Calculated properties

- YInTe3 (Cmc21): HSE computed least direct gap 1.39 eV, computed band gap with spin-orbit coupling 1.09 eV
- orthorhombic Hf$_3$TaN$_2$ (No. 63): r²SCAN computed band gap 0.00 eV
- CdHfN2 (P3m1), (10-11) surface: r²SCAN (remark: may be polar) surface energy 1.39 J/m²
- monoclinic Li$_2$Mn$_2$C$_{12}$O$_{12}$·2H$_2$O (No. 14): HSE computed least direct gap 4.19 eV